Simulation summary

Ta2N (space group P-3m1), randomly placed Mo atoms on Ta sites, 12.1 per 100 lattice sites, or 18% of the Ta sites; GGA-PBEsol; volume change from the perfect crystal with as many sites (uncertain by 0.5 points or more) -1.5 %